DFT results

Calculations on a free-standing (110) film of 4 cation layers cut from non-polar orthorhombic (Pbcn) Hf0.5Zr0.5O2 (indexed on a 5.0 × 5.7 × 5.2 Å cell, Hf and Zr in alternate planes, with 2 H2O taken up on each face per 39 Å² cell) with r²SCAN+rVV10 (remark: not checked against measurements) yield a formation energy relative to monoclinic P21/c bulk and gas-phase H₂O at 0 K of 156.8 meV per cation and an energy of the uncleaved crystal above the bulk monoclinic phase (space group P21/c) of 131.8 meV per cation.
Calculations on a free-standing HfO₂ slab (parent phase: non-polar orthorhombic Pbcn, orientation: (011), cation layers: 8) (indexed on a 4.9 × 5.7 × 5.2 Å cell, with 3 H2O taken up on each face per 38 Å² cell) with r²SCAN+rVV10 (remark: not checked against measurements) yield a formation energy relative to monoclinic P21/c bulk and gas-phase H₂O at 0 K of 86.5 meV per cation and an energy of the uncleaved crystal above the bulk monoclinic phase (space group P21/c) of 120.4 meV per cation.